Computed values

Formula  Space group  System  Theory  Remark  Result
SnSiO₃  R3m, No. 160  -  GGA-PBEsol  doubtful  average nearest-neighbor distance at the 3-coordinate Sn site 2.451 Å
Hg₇Se₅Te₂  R3m, No. 160  (0001) in-plane biaxial strain of -0.75%  HSE  -  calculated bandgap 0.00 eV
PbSb₂S₄  R-3m, No. 166  -  rev-vdW-DF2  -  average electron effective mass 0.21 m0
Cu₂Co₂TeO₆  C2/m, No. 12  -  r²SCAN  -  maximum site-projected spin moment 2.666 Bohr magnetons
Mo₂AlN  P6₃/mmc, No. 194  -  PET-OMat-S (machine-learned potential)  -  mean atomic volume 12.9 Å^3/atom
Pb₃Mg₃SSe₅  P3m1, No. 156  +4.5% [0001]/[1-100] shear strain  GGA-PBEsol  -  elastic strain energy 6.488 meV/atom; shear stress 1.952 GPa
CaFe₂C₂  I4/mmm, No. 139  at 6 GPa  r2SCAN-L  -  mean atomic volume 11.3 Å^3/atom
AgZn5Ga4  R-3m  -  GGA-PBEsol  -  E_f 0.02 eV per atom